DFT results

RhNiMgIn (Pmmm); DFT-PBEsol (remark: doubtful: the cell and its end members may not have kept one structure); energy of mixing ΔE_mix (reference states: RhNiMg2 and RhNiIn2, both in space group P4/mmm) -85.73 meV atom⁻¹
MoAl2 (Pmmn); r²SCAN+rVV10; electronic DOS in a window of about ±0.2 eV centered on the Fermi energy 0.301 states/eV per atom
Ta2O5 (Cmmm, no. 65); DFT-r2SCAN; cell parameter a 3.838 Å; unit cell dimension b 13.03 Å; cell parameter along the c axis 3.858 Å; mass per unit volume 7.604 g/cm^3; average distance from each atom to its closest neighbor 1.933 Å; minimum first-shell distance around Ta 1.899 Å [experiment: Ta2O5 (phase not stated): density = 8.2 g/cm³ (printed as specific gravity)]
CaAuSb (P6_3mc, no. 186); DFT-PBEsol; elastic tensor component C33 62.70 GPa; elastic tensor component C44 39.36 GPa; Poisson's ratio (Hill) 0.281; longitudinal wave velocity of the polycrystalline aggregate 3.566 km s⁻¹; vt (polycrystal) 1.969 km s⁻¹; Debye temperature from elastic constants 227.3 K
ordered Pt2Si0.5Ge0.5 (Imma, no. 74); DFT-r2SCAN; lowest zone-centre optic mode frequency (negative when imaginary) -58.89 cm^-1
Ca2As3PN8 (P1, no. 1); DFT-r2SCAN; formation energy -0.33 eV/atom
V3W5 (Im-3m); PET-MAD-S 1.6 (machine-learned potential); lowest zone-centre optic mode frequency (negative when imaginary) 134.5 cm^-1
Li2ZnGeS2Se2 (C2); DFT-PBEsol; static εr 8.5